DFT results

Compound, Space group, Case, Theory, Remark, Result
PtNi3(001) surface, C2/m, 8.5 Å thick film, DFT-PBE, -, magnetization M 0.63 Bohr magnetons per atom
ordered Ga0.6Al0.4P(11-20) surface, R3m, 5.8 Å thick film, DFT-r2SCAN, doubtful: it includes the strain energy of another functional's geometry, surface energy per unit area 1.03 J m-2
ordered Si0.5Ge0.5, Pm, "neutral Si_{Ge} center (site 3 of 4), Ge-rich environment, 32 atoms per supercell", DFT-PBEsol, -, formation enthalpy -0.05 eV
L11 PtCu, R-3m, -, DFT (LDA), doubtful: it includes the strain energy of another functional's geometry, formation energy per atom -0.09 eV per atom